Simulation summary

crystal  space group  functional  result
Ca₆SbSi₂  Immm  r²SCAN  electrons per atom (filled shells, Si 3p) 4.0; band centre from the Fermi level (filled shells, Si 3p) -1.91 eV; electrons per atom (filled shells, Sb 5s) 1.8; band centre from the Fermi level (filled shells, Sb 5s) -9.31 eV; electrons per atom (filled shells, Sb 5p) 4.9; band centre from the Fermi level (filled shells, Sb 5p) -2.46 eV
PtAu2Sn6  P-31m  r²SCAN  electrons per atom (filled shells, Sn 5p) 2.5; band centre from the Fermi level (filled shells, Sn 5p) -3.01 eV